DFT results

* 2H-MoS$_2$ (space group P6$_3$/mmc, #194), complex of a sulfur vacancy and a titanium substitutional on molybdenum, 2H polytype, at the measured lattice, charge -2, atom: Mo with 5 S at 2.37 to 2.40 Å, 2.4 Å from the defect: HSE06 ΔSCF on r²SCAN geometries (remark: such values missed their lab check, which had only other elements) Mo 3d binding energy shift with respect to the pristine bulk -1.29 eV